{"compound": "iridium molybdenum oxide (IrMo2O6)", "space_group": "P42/mnm, No. 136", "system": "neutral O vacancy", "method": "DFT-r2SCAN", "change of the net moment by a vacancy [μB]": 0.00}
{"compound": "Ca4Bi2Al8Te13", "space_group": "I-4", "method": "DFT-HSE06", "computed band gap [eV]": 2.0}
{"compound": "potassium nickel carbide (K2NiC2)", "space_group": "P-3m1, No. 164", "system": "(10-10) face", "method": "the study of adsorption in HSE06 (starting from r²SCAN+rVV10's structures)", "adsorption energy of H by HSE06 [eV]": -0.12}
{"compound": "MgSi2B12", "space_group": "C2/m", "method": "derived from HSE06, and from the study of doping limits (r²SCAN, against HSE06's band edges)", "span between the two doping limits [eV]": 1.90}
{"compound": "LaYTeO6", "space_group": "P212121, No. 19", "method": "DFT-r2SCAN", "mean surface energy of the equilibrium shape [J/m²]": 1.14, "share of the equilibrium shape on its main form of face [%]": 30, "flatness of the equilibrium shape": 1.04, "elongation of the equilibrium shape": 1.01, "sphericity of the equilibrium shape": 0.95, "formation energy of a 5 nm particle [eV per atom]": -2.643}
{"compound": "Cs6Ta3Ni3Zn4As10", "space_group": "P-4m2, No. 115", "method": "r²SCAN+rVV10", "density [g/cm³]": 5.99, "energy above competing phases [meV/atom]": 41, "cohesive energy [eV/atom]": 3.67, "states at Fermi level [per eV per atom]": 0.20}
{"compound": "SnS2 (tin(IV) sulfide)", "space_group": "Pnma, No. 62", "measured": "SnS2 (CdI2 type, P-3m1): smallest direct gap 2.88 eV (single crystal, forbidden direct transitions, optical absorption)", "method": "r²SCAN+rVV10", "computed least direct gap [eV]": 1.69}
{"compound": "Ba4Sr3IClF12", "space_group": "P-6, No. 174", "method": "DFT-r2SCAN", "shear modulus [GPa]": 20, "Young's modulus [GPa]": 54}
{"compound": "LaBiNiGeO6", "space_group": "R3", "method": "r²SCAN+U", "net moment [μB per atom]": 0.0}
{"compound": "Li3La3Sb4", "space_group": "I-43d", "method": "r²SCAN+rVV10", "energy of formation [eV per atom]": -1.0}
{"compound": "Ac6AsS5", "space_group": "C2/m", "method": "DFT-r2SCAN", "bulk modulus [GPa]": 75}
{"compound": "magnesium aluminum telluride (MgAl2Te4)", "space_group": "I-42m, No. 121", "method": "r²SCAN+rVV10", "density [g/cm³]": 4.37, "energy above competing phases [meV/atom]": 17, "cohesive energy [eV/atom]": 3.43}